Computed values

formula, theory, remark, energy change on swapping places with a surface atom [eV]
a single Mo adatom on one layer of pseudomorphic Pd on Cu(111), r2SCAN+rVV10, "a lower site may have been missed; the adatom is metastable, as it's lower once it enters or rearranges the surface; the adatom is partly embedded, or the surface buckles under it; functionals disagree on its spin; the added element's arrangement is assumed", -2.294